Computed values

When an O atom (bonded to 3 In and 1 Ga at 1.80 to 2.38 Å) in a-InGaZnO₄ model prepared by cooling at 3 K/ps (defect-free, melt-quenched sample 3) is calculated with r2SCAN with semicore states (remark: such values missed their lab check; a learned potential made the glass), the quadrupole coupling C_Q of ¹⁷O is -3.24 MHz.